Simulation summary

When an ordered monolayer of the carboxylic acid C8H8O2 (R-COOH → RCOO* + ½ H2, R = benzyl) on unmodified iridium (111) is calculated with rev-vdW-DF2 (remark: this kind of calculation missed its lab check), the molecular areal density of lowest energy per molecule (candidates 3.93, 4.49 and 5.24) is 3.93 molecules/nm². When an ordered monolayer of the carboxylic acid C5H10O2 (R-COOH → RCOO* + ½ H2, R = butyl) on unmodified copper (110) is calculated with rev-vdW-DF2 (remark: this kind of calculation missed its lab check), the molecular areal density of lowest energy per molecule (candidates 3.72, 4.46 and 5.58) is 4.46 molecules/nm². When an ordered monolayer of the alkyne C6H10 (R-C≡CH → RCC* + ½ H2, R = butyl) on unfunctionalized NiAl(110) is calculated with rev-vdW-DF2 (remark: this kind of calculation missed its lab check), the grafting density σ with the lower energy per molecule (tested at 3.46 and 4.33) is 4.33 molecules/nm². When an ordered monolayer of the thiol C6H5F9S (R-SH → RS* + ½ H2, R = 1H,1H,2H,2H-perfluorohexyl) on unmodified gold (111) is calculated with rev-vdW-DF2 (remark: this kind of calculation missed its lab check; without the metal adatoms that real thiolates bind; without the herringbone reconstruction), the molecular areal density of lowest energy per molecule (candidates 2.29, 2.75 and 3.43) is 2.29 molecules/nm².